Calculated properties

HSE06 gives cubic MnTiF6 (No. 225) a largest spin moment on one atom of 4.236 μB.